According to DD-PBE0 on HSE06 geometries, the B_Al–Li_Al complex in aluminum nitride (charge -1, spin 1/2, about C1 symmetry, nucleus: Al with 4 N at 1.88 to 1.93 Å, 4.31 Å from the atom with the most spin) (remark: the isotropic part lacks core polarization) has an isotropic ²⁷Al hyperfine coupling a of 9.17 MHz and an axial ²⁷Al hyperfine coupling b (A∥ = a + 2b) of 2.75 MHz.